Calculated properties

Mn₃Fe₂Ge₃ in P6₃/mcm, #193 / rMS-RPBEl (remark: doubtful: it includes the strain energy of another functional's geometry) / formation energy per atom -0.20 eV/atom
BaTiNiAs₂, (100)-oriented film, about 12 Å thick, with zirconium in place of the outermost titanium / HISS / highest spin moment of any atom 0.881 Bohr magnetons
ordered In₂Si₀.₂₅Ge₀.₇₅O in C2, #5 / SevenNet-l3i5 (machine-learned potential) / atomic volume 23.4 A^3/atom
ordered Zn₀.₅Hg₀.₅As₂ in F222, #22 / SOGGA / density of states within about 0.4 eV of the Fermi energy 0.134 states/eV per atom
Ru5Ir4 in I4/mmm, (100) surface, 12.1 Å film / r²SCAN / average nearest-neighbor distance 2.598 Å / distance between the top and bottom atomic planes of the slab 10.55 Å / minimum nearest-neighbour distance 2.534 Å
CaHf₅Al₂N₂ in P1̄, #2, pair in the far arrangement / HSE06 / density of states within about 0.4 eV of the Fermi energy 0.389 states/eV per atom
Pd2InPb3 in Fmm2 / MACE-MPA-0 (machine-learned potential) / G_VRH 17.89 GPa / modulus of elasticity (Hill average) 48.83 GPa / ω_max(Γ) of the simulation cell 134.4 cm-1 / energy relative to the composition-weighted average of PdIn₂ and PdPb₂ in their I4/mcm forms 12.06 meV atom⁻¹ / Poisson's ratio (Voigt–Reuss–Hill average) 0.365 / aggregate compressional wave velocity VP 2.744 km/s
PtAl₃(1 0 0) surface in Pnma, #62, 3.4 Å thick film / HSE12s / work function φ 4.63 eV